Simulation summary

1. PuRh3 in Pm-3m, (111) surface, 11.4 Å film: HISS calculated band gap 0.0 eV [lab value: bulk PuRh3 (AuCu3 type, Pm-3m): band gap = 0 eV (metallic, no gap)]
2. Si$_{2}$Te$_{2}$I in P$\bar{1}$, no. 2, two-dimensional crystal, number of layers: 2: mTASK calculated band gap 2.4 eV
3. BaCdOPo in P63mc: MS0 calculated band gap 0.9 eV
4. Ni$_{2}$DyP$_{2}$ in I4/mmm, no. 139: HISS calculated band gap 0.0 eV